Simulation summary

r²SCAN predicts that barium bismuth magnesium oxide (Ba3Bi2MgO9) in #164 has a minimum bismuth–oxygen bond distance d_min of 2.05 angstrom, a minimum magnesium–oxygen bond distance d_min of 2.10 angstrom and a minimum barium–oxygen bond distance d_min of 2.94 angstrom. r²SCAN predicts that magnesium zinc nitride (Mg2ZnN2) in #12 has a minimum zinc–nitrogen bond distance d_min of 1.90 angstrom and a minimum magnesium–nitrogen bond distance d_min of 2.04 angstrom. r2SCAN+U predicts that inverse spinel NFO in #74 has a minimum iron–oxygen bond distance d_min of 1.88 angstrom and a minimum nickel–oxygen bond distance d_min of 2.06 angstrom. r2SCAN+rVV10 gives tin selenide (SnSe5) in #12 a Se–Se nearest-neighbor distance of 2.66 angstrom and a minimum tin–selenium bond distance d_min of 2.70 angstrom.